Calculated properties

Crystal, System, Functional, Remark, Result
"near-interface V_O, SiO2 on the polar faces of Al0.25Ga0.75N", "1.4 Å into the amorphous SiO2 from interface 2, the N face, (000-1), of Al0.25Ga0.75N against SiO2, at a site bonded to 2 Si", TASK, one site in one model; not converged with the cell's size; the same calculation in HSE06 missed its lab check, (+2/0) charge transition level above the VBM of Al0.25Ga0.75N 1.67 eV
"near-interface V_Al, Si3N4 on the polar faces of Al0.25Ga0.75N", "1.4 Å into the Al0.25Ga0.75N from interface 2, the N face, (000-1), of Al0.25Ga0.75N against Si3N4, at a site bonded to 4 N", DFT-r2SCAN, one site in one model; includes a wider rearrangement of the stack; not converged with the cell's size; the same calculation in HSE06 missed its lab check, (-1/-2) charge transition level above the VBM of Al0.25Ga0.75N 1.20 eV; (-2/-3) charge transition level above the VBM of Al0.25Ga0.75N 1.87 eV
interstitial H near the Al2O3/Al0.25Ga0.75N(0001) interface, "4.8 Å into the amorphous Al2O3 from interface 1, the Ga face, (0001), of Al0.25Ga0.75N against Al2O3, bonded to 1 O at charge +1, bonded to 1 Al at charge -1", DFT-r2SCAN, "one site in one model; one charge is only metastable; the H stays a proton, with its electrons on the stack's own atoms; the same calculation in HSE06 missed its lab check", (+1/0) charge transition level above the VBM of Al0.25Ga0.75N 4.03 eV